DFT results

compound & space group & case & functional & electronic DOS in a window of about ±0.4 eV centered on the Fermi energy [states/eV per atom] \\
\hline
SnGeSi₄ & P3m1, #156 & +1.6% [0001] uniaxial strain & SCAN+rVV10 & 0.087 \\